crystal & symmetry & system & functional & IP [eV] \\
\hline
hafnium tungsten titanium oxide Hf$_{2}$WTiO$_{8}$ & Cmm2, orthorhombic & (010) surface plane, film 10.1 angstroms in thickness & HSE06 & 4.22 \\
(001)-oriented HfIn$_{2}$Cl$_{2}$Br$_{4}$ surface & C2/m, monoclinic & film 11.9 angstroms in thickness & r²SCAN & 6.64 \\